Calculated properties

orthorhombic CuCo₂NbTi [Pmc2₁] was studied in HSE06, where its volume equals 13.4 Å³/atom.